Q: What does DFT (PBE) give for a sheet of BiSb3S3Te3 (+3% biaxial strain in its plane)?
A: The effective mass of electrons is 0.13 m₀.

Q: What does DFT-LDA give for Zn₂SeTe (No. 156) (under biaxial strain of -2% in the (10-10) plane) (remark: doubtful: the gap is so narrow that the bands may be inverted)?
A: The effective mass of electrons is 0.07 m₀.

Task: estimate the DFT (PBE) result for Ba₂ZrPbO₆ (No. 225) (under biaxial strain of -3% in the (001) plane).
Answer: effective mass of electrons 0.37 m₀

Q: What does r2SCAN meta-GGA give for MgCd2Zn3O6 (Cm) (+1.2% biaxial strain in the (100) plane)?
A: The effective mass of electrons is 0.18 m₀.

Task: estimate the DFT (PBE) result for ZrSi₇C₈ (No. 156).
Answer: effective mass of electrons 0.34 m₀

Q: What does DFT (PBEsol) give for InAl₅N₆ (No. 8) (under biaxial strain of +1.2% in the (100) plane)?
A: The effective mass of electrons is 0.27 m₀.

Task: estimate the r2SCAN meta-GGA result for SnZnSi₂O₆ (No. 15) (under biaxial strain of +1.5% in the (100) plane).
Answer: effective mass of electrons 1.15 m₀

Q: What does revPBE+D3 give for α-lithium metaborate (uniaxial ε_[001] = -2.25%, ε⊥ = 0)?
A: The effective mass of electrons is 2.05 m₀.

Task: estimate the DFT (PBE) result for AlSi₂NbO₈ (No. 119).
Answer: effective mass of electrons 1.54 m₀

Q: What does vdW-DF-C09 give for WMo3S8 (Imm2) (remark: doubtful)?
A: The effective mass of electrons is 0.57 m₀.

Task: estimate the r2SCAN meta-GGA result for AgGaSeS (No. 24).
Answer: effective mass of electrons 0.14 m₀

Q: What does DFT (PBEsol) give for cubic silver tantalate (under biaxial strain of -1% in the (001) plane)?
A: The effective mass of electrons is 0.32 m₀.

Q: What does DFT (PBEsol) give for orthorhombic perovskite magnesium metagermanate (under uniaxial strain of -3% in the [001] direction)?
A: The effective mass of electrons is 0.39 m₀.

Q: What does revPBE give for ScGaO₃ (No. 155)?
A: The effective mass of electrons is 0.44 m₀.

Q: What does DFT (PBEsol) give for palmierite-type strontium orthovanadate?
A: The effective mass of electrons is 1.99 m₀.

Q: What does DFT (PBEsol) give for a sheet of CdCl2?
A: The effective mass of electrons is 0.47 m₀.